Simulation summary

| Formula | Symmetry | Case | Theory | Calculated bandgap [eV] | experimental value |
|---|---|---|---|---|---|
| Zr2Co3Ni | R-3m | - | BEEF-vdW | 0.00 | - |
| CuO6Pb2W | Fm-3m, #225 | - | PBEsol+SOC | 0.00 | - |
| 2H-SnS2 | P-3m1 | +2.4% shear strain between [1-100] and [11-20] | r2SCAN+D3(BJ) | 1.64 | unstrained SnS2 (P-3m1): band gap = 2.31 eV |
| CoPtCu3Al3 | P4mm | on the lattice of CoPtNi3Al3 | PBEsol+DMFT | 0.00 | - |
| Al2RuTi2 | R3m, #160 | - | r²SCAN | 0.00 | - |
| rhombohedral Al4C3 | R-3m, #166 | - | LDA | 1.29 | band gap = 2.0 eV (approximate value) |
| AsAuF4 | Pmn2_1, #31 | - | GGA-PBEsol | 0.00 | - |
| LiLuO2 | I4_1/amd, #141 | +1.5% biaxial strain in the (110) plane, other dimensions held | r2SCANh | 5.38 | - |
| Cd2SeTe3Zn2 | Pmm2, #25 | - | evGW0@r2SCAN | 1.45 | - |
| Mo2NiPt | Pmm2, #25 | at 4 GPa | HSE | 0.00 | - |
| 1T-Nb2CS2 | P-3m1 | +2.25% shear strain between [1-100] and [0001] | HSE06+D3(BJ) | 0.00 | unstrained Nb2CS2 (MXene): band gap = 0 eV (a metal, no gap) |
| Zr4Ir4FeCoNi2Al4 | I-42m | - | PBEsol+DMFT | 0.00 | - |
| As3In5PSb | Imm2, #44 | - | HSE | 0.33 | - |
| GeS2 | P42/nmc | +3% uniaxial strain along [001], other dimensions held | HSE06+D3 | 2.40 | unstrained GeS2 (phase not stated): band gap = 3.4 eV |
| AgGaTe2 | Amm2, #38 | - | HSE | 0.00 | AgGaTe2 (chalcopyrite, I-42d): band gap = 1.32 eV (300 K) |
| Cl10H6Pb4Si4 | P-1, #2 | at 3 GPa | LDA | 2.21 | - |
| Ni5U | F-43m, #216 | +1.5% biaxial strain in the (111) plane | r²SCAN | 0.00 | - |
| Au2In2Sb | P-3m1 | -2% biaxial strain in the (0001) plane | r²SCAN | 0.00 | - |
| AlB2Ga2N5 | Imm2, #44 | +5.4% shear strain between [010] and [001] | HSE | 4.16 | - |
| TaPt2Se3Te3 | Cm | at 8 GPa | TM | 0.00 | - |
| BAl3N2P2 | P3m1 | - | HSE12s | 0.00 | - |
| GaHfTi3Zr3 | P3m1, #156 | - | r²SCAN | 0.00 | - |
| InMn2Ta | P4/mmm, #123 | - | HSE | 0.00 | - |
| Pt2Ni2CoRu3 | I4mm | - | r²SCAN | 0.00 | - |